r2SCAN gives wurtzite AlN with Zn on 16.7% of the cation sites and Hf on 16.7% of the cation sites ((0001) film at +2% biaxial strain, one quasi-random Al32Zn8Hf8N48 cell, uniform polarization reversal through the layered hexagonal structure) (remark: the same calculation in r2SCAN+rVV10 missed its lab check; real films switch at far lower fields) an ideal coercive field from the steepest point of the switching energy profile, forward of 20.4 MV/cm and a theoretical intrinsic coercivity from the steepest slope of the polarization-reversal path, backward of 20.0 MV/cm.
r2SCAN+rVV10 predicts that ZrO2 in space group Pca2₁ (No. 29) ((101) film, biaxial strain ε = +3%, uniform switching, tetragonal pathway) (remark: this method missed its lab check; the tetragonal structure is distorted; real films switch at far lower fields) has an ideal coercive field from the steepest point of the switching energy profile, forward of 3.3 MV/cm and a theoretical intrinsic coercivity from the steepest slope of the polarization-reversal path, backward of 3.2 MV/cm.
PBEsol predicts that Hf0.25Zr0.75O2 (polar orthorhombic Pca2₁) doped with Y on 6.25% of the cation sublattice and charge-balanced by vacancies on 1.56% of O sites (unstressed, one Zr23Hf7Y2O63 SQS, uniform polarization inversion, polar → tetragonal → reversed polar) (remark: the same calculation in r2SCAN+rVV10 missed its lab check; real films switch at far lower fields) has an ideal coercive field from the steepest point of the switching energy profile, forward of 8.6 MV/cm and a theoretical intrinsic coercivity from the steepest slope of the polarization-reversal path, backward of 6.9 MV/cm.
LDA predicts that polar orthorhombic (Pca21) HfO2 with Y on 3.12% of the cation sites and H on 1.56% of the anion sites (stress-free cell, one SQS of composition Hf31YO63H, uniform +P to -P reversal, polar ↔ spacer layers) (remark: the same calculation in r2SCAN+rVV10 missed its lab check; another path to the same state is lower; real films switch at far lower fields) has an ideal coercive field from the steepest point of the switching energy profile, forward of 22.3 MV/cm and a theoretical intrinsic coercivity from the steepest slope of the polarization-reversal path, backward of 20.8 MV/cm.
LDA gives Sc- and P-codoped o-Hf0.5Zr0.5O2 (Pca2₁), Sc at 3.12% and P at 3.12% of the cation sublattice (unstressed, one Hf15Zr15ScPO64 SQS, uniform polarization inversion, polar → tetragonal → reversed polar) (remark: the same calculation in r2SCAN+rVV10 missed its lab check; the tetragonal structure is distorted; real films switch at far lower fields) an ideal coercive field from the steepest point of the switching energy profile, forward of 45.5 MV/cm and a theoretical intrinsic coercivity from the steepest slope of the polarization-reversal path, backward of 22.6 MV/cm.
r2SCAN+rVV10 predicts that wurtzite-type GaN with lutetium substituted on 33.3% of the cation sites (uniform switching path through layered-hexagonal, (0001) film, ε_biax = 0%, one quasirandom Ga32Lu16N48 cell) (remark: this method missed its lab check; real films switch at far lower fields) has an ideal coercive field from the steepest point of the switching energy profile, forward of 28.2 MV/cm and a theoretical intrinsic coercivity from the steepest slope of the polarization-reversal path, backward of 28.2 MV/cm.
r2SCAN+rVV10 gives wurtzite Zn0.67Mg0.33O:Ce with 2.08% cation-site substitution and 2.08% of cation sites vacant for charge compensation (stress-free, one Zn30Mg16CeO48 SQS, homogeneous ferroelectric reversal along the path through the layered-hexagonal nonpolar reference) (remark: this method missed its lab check; probably an upper bound; real films switch at far lower fields) an ideal coercive field from the steepest point of the switching energy profile, forward of 12.0 MV/cm and a theoretical intrinsic coercivity from the steepest slope of the polarization-reversal path, backward of 10.7 MV/cm.
LDA gives Ba- and Mo-codoped o-HfO2 (Pca2₁), Ba at 3.12% and Mo at 3.12% of the cation sublattice (cell relaxed to zero stress, single Hf30BaMoO64 SQS, all units switched together through Pbcm, oxygen penetrating the cation planes) (remark: the same calculation in r2SCAN+rVV10 missed its lab check; real films switch at far lower fields) an ideal coercive field from the steepest point of the switching energy profile, forward of 17.7 MV/cm and a theoretical intrinsic coercivity from the steepest slope of the polarization-reversal path, backward of 20.4 MV/cm.
LDA predicts that polar orthorhombic (Pca21) Hf0.25Zr0.75O2 with Ba on 3.12% of the cation sites and compensating vacancies on 1.56% of the O sites (stress-free, one quasi-random Zr24Hf7BaO63 cell, uniform polarization reversal with the polar and spacer layers swapping roles) (remark: the same calculation in r2SCAN+rVV10 missed its lab check; real films switch at far lower fields) has an ideal coercive field from the steepest point of the switching energy profile, forward of 10.4 MV/cm and a theoretical intrinsic coercivity from the steepest slope of the polarization-reversal path, backward of 8.6 MV/cm.
PBEsol gives polar o-Hf0.5Zr0.5O2 with 12.5% of the cations replaced by Ce ((001)-oriented film at 0% epitaxial strain, biaxial, one Hf14Zr14Ce4O64 special quasirandom structure, uniform switching through the Pbcm phase, oxygen ions passing through the cation planes) (remark: the same calculation in r2SCAN+rVV10 missed its lab check; real films switch at far lower fields) an ideal coercive field from the steepest point of the switching energy profile, forward of 15.1 MV/cm and a theoretical intrinsic coercivity from the steepest slope of the polarization-reversal path, backward of 15.2 MV/cm.
r2SCAN+rVV10 gives wurtzite-structure AlN containing 8.33 at.% magnesium and 8.33 at.% zirconium relative to total cations (uniform switching path through layered-hexagonal, (0001) film, ε_biax = -3%, one quasirandom Al40Mg4Zr4N48 cell) (remark: this method missed its lab check; real films switch at far lower fields) an ideal coercive field from the steepest point of the switching energy profile, forward of 44.0 MV/cm and a theoretical intrinsic coercivity from the steepest slope of the polarization-reversal path, backward of 43.6 MV/cm.
LDA gives Al–Sc co-doped polar o-phase Hf0.5Zr0.5O2 (Pca2_1) with Al on 3.12% and Sc on 3.12% of cation sites, compensated by vacancies on 1.56% of O sites (unstressed, one Hf15Zr15AlScO63 SQS, uniform polarization inversion, polar → tetragonal → reversed polar) (remark: the same calculation in r2SCAN+rVV10 missed its lab check; real films switch at far lower fields) an ideal coercive field from the steepest point of the switching energy profile, forward of 9.6 MV/cm and a theoretical intrinsic coercivity from the steepest slope of the polarization-reversal path, backward of 8.9 MV/cm.
r2SCAN predicts that Hf0.25Zr0.75O2 (polar orthorhombic Pca2₁) doped with La on 6.25% of the cation sublattice and charge-balanced by vacancies on 1.56% of O sites (cell relaxed to zero stress, single Zr23Hf7La2O63 SQS, all units switched together through Pbcm, oxygen penetrating the cation planes) (remark: the same calculation in r2SCAN+rVV10 missed its lab check; real films switch at far lower fields) has an ideal coercive field from the steepest point of the switching energy profile, forward of 16.3 MV/cm and a theoretical intrinsic coercivity from the steepest slope of the polarization-reversal path, backward of 15.5 MV/cm.
LDA predicts that Mg- and Mo-codoped o-HfO2 (Pca2₁), Mg at 6.25% and Mo at 6.25% of the cation sublattice (cell relaxed to zero stress, single Hf28Mg2Mo2O64 SQS, all units switched together through Pbcm, oxygen penetrating the cation planes) (remark: the same calculation in r2SCAN+rVV10 missed its lab check; real films switch at far lower fields) has an ideal coercive field from the steepest point of the switching energy profile, forward of 17.4 MV/cm and a theoretical intrinsic coercivity from the steepest slope of the polarization-reversal path, backward of 16.4 MV/cm.
PBEsol gives the polar orthorhombic Pca2_1 phase of ZrO2 with 12.5% of its cations replaced by Al plane by plane in adjacent planes normal to its a axis and 3.12% of its O sites vacant for charge compensation (Pbcm-mediated uniform switching, O displaced through the metal planes, Zr28Al4O62 supercell, no external stress) (remark: the same calculation in r2SCAN+rVV10 missed its lab check; the polar phase is strongly distorted; real films switch at far lower fields) an ideal coercive field from the steepest point of the switching energy profile, forward of 24.0 MV/cm and a theoretical intrinsic coercivity from the steepest slope of the polarization-reversal path, backward of 13.8 MV/cm.
r2SCAN+rVV10 predicts that Ca- and W-codoped o-ZrO2 (Pca2₁), Ca at 3.12% and W at 3.12% of the cation sublattice (cell relaxed to zero stress, single Zr30CaWO64 SQS, all units switched together through Pbcm, oxygen penetrating the cation planes) (remark: this method missed its lab check; real films switch at far lower fields) has an ideal coercive field from the steepest point of the switching energy profile, forward of 14.2 MV/cm and a theoretical intrinsic coercivity from the steepest slope of the polarization-reversal path, backward of 14.8 MV/cm.
r2SCAN+rVV10 gives Hf0.5Zr0.5O2 (polar orthorhombic Pca2₁) doped with La on 12.5% of the cation sublattice and charge-balanced by vacancies on 3.12% of O sites ((001)-oriented film at +2% epitaxial strain, biaxial, one Hf14Zr14La4O62 special quasirandom structure, uniform switching through the Pbcm phase, oxygen ions passing through the cation planes) (remark: this method missed its lab check; the polar phase is strongly distorted; includes an atom's hop to another site; real films switch at far lower fields) an ideal coercive field from the steepest point of the switching energy profile, forward of 15.9 MV/cm and a theoretical intrinsic coercivity from the steepest slope of the polarization-reversal path, backward of 31.4 MV/cm.
LDA predicts that ferroelectric orthorhombic HfO2 (space group Pca21) with 1.56% of the anion sites occupied by S (zero stress, Hf32O63S supercell, homogeneous switching with the polar and spacer layers exchanging roles) (remark: the same calculation in r2SCAN+rVV10 missed its lab check; real films switch at far lower fields) has an ideal coercive field from the steepest point of the switching energy profile, forward of 17.7 MV/cm and a theoretical intrinsic coercivity from the steepest slope of the polarization-reversal path, backward of 16.3 MV/cm.
r2SCAN+rVV10 predicts that wurtzite-type AlN with iron substituted on 16.7% of the cation sites (stress-free, one Al40Fe8N48 SQS, homogeneous ferroelectric reversal along the path through the layered-hexagonal nonpolar reference) (remark: this method missed its lab check; an electronic state is unsure; real films switch at far lower fields) has an ideal coercive field from the steepest point of the switching energy profile, forward of 29.4 MV/cm and a theoretical intrinsic coercivity from the steepest slope of the polarization-reversal path, backward of 29.3 MV/cm.
LDA predicts that polar orthorhombic (Pca21) Hf0.5Zr0.5O2 with La on 12.5% of the cation sites and Mo on 6.25% of the cation sites (stress-free, one quasi-random Hf13Zr13La4Mo2O64 cell, uniform polarization reversal through the tetragonal structure) (remark: the same calculation in r2SCAN+rVV10 missed its lab check; probably an upper bound; real films switch at far lower fields) has an ideal coercive field from the steepest point of the switching energy profile, forward of 5.8 MV/cm and a theoretical intrinsic coercivity from the steepest slope of the polarization-reversal path, backward of 5.4 MV/cm.
r2SCAN+rVV10 gives wurtzite-structure GaN containing 8.33 at.% zinc and 8.33 at.% titanium relative to total cations (uniform switching path through layered-hexagonal, (0001) film, ε_biax = 0%, one quasirandom Ga40Zn4Ti4N48 cell) (remark: this method missed its lab check; real films switch at far lower fields) an ideal coercive field from the steepest point of the switching energy profile, forward of 37.5 MV/cm and a theoretical intrinsic coercivity from the steepest slope of the polarization-reversal path, backward of 36.8 MV/cm.
r2SCAN gives La- and V-codoped o-HfO2 (Pca2₁), La at 6.25% and V at 6.25% of the cation sublattice (unstressed, one Hf28La2V2O64 SQS, uniform polarization inversion, polar → tetragonal → reversed polar) (remark: the same calculation in r2SCAN+rVV10 missed its lab check; the tetragonal structure is distorted; real films switch at far lower fields) an ideal coercive field from the steepest point of the switching energy profile, forward of 6.6 MV/cm and a theoretical intrinsic coercivity from the steepest slope of the polarization-reversal path, backward of 15.8 MV/cm.
PBEsol gives polar orthorhombic (Pca21) ZrO2 with Al on 3.12% of the cation sites and Cl on 1.56% of the anion sites (unstressed, one Zr31AlO63Cl SQS, uniform polarization inversion, polar → tetragonal → reversed polar) (remark: the same calculation in r2SCAN+rVV10 missed its lab check; real films switch at far lower fields) an ideal coercive field from the steepest point of the switching energy profile, forward of 9.8 MV/cm and a theoretical intrinsic coercivity from the steepest slope of the polarization-reversal path, backward of 4.5 MV/cm.
r2SCAN predicts that N-doped Pca2₁ Hf0.5Zr0.5O2 with N substituting on 3.12% of the anion sublattice and compensating O vacancies on 1.56% of O sites (0% biaxially strained (001) film, disorder represented by a single Hf16Zr16O61N2 SQS, concerted polarization flip, polar and spacer layers exchanging roles) (remark: the same calculation in r2SCAN+rVV10 missed its lab check; real films switch at far lower fields) has an ideal coercive field from the steepest point of the switching energy profile, forward of 12.7 MV/cm and a theoretical intrinsic coercivity from the steepest slope of the polarization-reversal path, backward of 8.2 MV/cm.
r2SCAN+rVV10 gives Y- and Nb-codoped o-ZrO2 (Pca2₁), Y at 6.25% and Nb at 6.25% of the cation sublattice (+2% biaxially strained (001) film, disorder represented by a single Zr28Y2Nb2O64 SQS, concerted polarization flip, polar and spacer layers exchanging roles) (remark: this method missed its lab check; the path passes a structure below both polar states; real films switch at far lower fields) an ideal coercive field from the steepest point of the switching energy profile, forward of 19.2 MV/cm and a theoretical intrinsic coercivity from the steepest slope of the polarization-reversal path, backward of 26.2 MV/cm.
LDA gives Hf0.5Zr0.5O2 (polar orthorhombic Pca2₁) doped with Ca on 6.25% of the cation sublattice and charge-balanced by vacancies on 3.12% of O sites ((001)-oriented film at -2% epitaxial strain, biaxial, one Hf15Zr15Ca2O62 special quasirandom structure, uniform switching through the Pbcm phase, oxygen ions passing through the cation planes) (remark: the same calculation in r2SCAN+rVV10 missed its lab check; real films switch at far lower fields) an ideal coercive field from the steepest point of the switching energy profile, forward of 21.4 MV/cm and a theoretical intrinsic coercivity from the steepest slope of the polarization-reversal path, backward of 21.3 MV/cm.
r2SCAN predicts that wurtzite AlN with Ca on 16.7% of the cation sites and Ti on 16.7% of the cation sites ((0001) film at -1% biaxial strain, one quasi-random Al32Ca8Ti8N48 cell, uniform polarization reversal through the layered hexagonal structure) (remark: the same calculation in r2SCAN+rVV10 missed its lab check; real films switch at far lower fields) has an ideal coercive field from the steepest point of the switching energy profile, forward of 35.7 MV/cm and a theoretical intrinsic coercivity from the steepest slope of the polarization-reversal path, backward of 34.5 MV/cm.
LDA predicts that polar orthorhombic (Pca21) HfO2 with Be on 3.12% of the cation sites and compensating vacancies on 1.56% of the O sites ((001) film at +2% biaxial strain, one quasi-random Hf31BeO63 cell, uniform polarization reversal with oxygen crossing the cation planes, through Pbcm) (remark: the same calculation in r2SCAN+rVV10 missed its lab check; real films switch at far lower fields) has an ideal coercive field from the steepest point of the switching energy profile, forward of 26.8 MV/cm and a theoretical intrinsic coercivity from the steepest slope of the polarization-reversal path, backward of 15.2 MV/cm.
LDA gives Ca- and W-codoped o-HfO2 (Pca2₁), Ca at 6.25% and W at 6.25% of the cation sublattice (stress-free cell, one SQS of composition Hf28Ca2W2O64, uniform +P to -P reversal, polar ↔ spacer layers) (remark: the same calculation in r2SCAN+rVV10 missed its lab check; another path to the same state is lower; real films switch at far lower fields) an ideal coercive field from the steepest point of the switching energy profile, forward of 15.6 MV/cm and a theoretical intrinsic coercivity from the steepest slope of the polarization-reversal path, backward of 14.2 MV/cm.
LDA gives polar orthorhombic (Pca21) ZrO2 with Er on 6.25% of the cation sites and compensating vacancies on 1.56% of the O sites ((111) film at -2% biaxial strain, one quasi-random Zr30Er2O63 cell, uniform polarization reversal with oxygen crossing the cation planes, through Pbcm) (remark: the same calculation in r2SCAN+rVV10 missed its lab check; real films switch at far lower fields) an ideal coercive field from the steepest point of the switching energy profile, forward of 14.8 MV/cm and a theoretical intrinsic coercivity from the steepest slope of the polarization-reversal path, backward of 13.4 MV/cm.
r2SCAN gives polar orthorhombic (Pca21) ZrO2 with Ga on 6.25% of the cation sites and compensating vacancies on 1.56% of the O sites ((001) film at +1% biaxial strain, one quasi-random Zr30Ga2O63 cell, uniform polarization reversal with oxygen crossing the cation planes, through Pbcm) (remark: the same calculation in r2SCAN+rVV10 missed its lab check; real films switch at far lower fields) an ideal coercive field from the steepest point of the switching energy profile, forward of 16.4 MV/cm and a theoretical intrinsic coercivity from the steepest slope of the polarization-reversal path, backward of 14.1 MV/cm.
r2SCAN+rVV10 gives N,H-codoped polar orthorhombic ZrO2 (Pca2_1) with N on 3.12% and H on 3.12% of the anion sites (Pbcm-mediated uniform switching, O displaced through the metal planes, Zr32O60N2H2 supercell, no external stress) (remark: this method missed its lab check; real films switch at far lower fields) an ideal coercive field from the steepest point of the switching energy profile, forward of 14.5 MV/cm and a theoretical intrinsic coercivity from the steepest slope of the polarization-reversal path, backward of 14.0 MV/cm.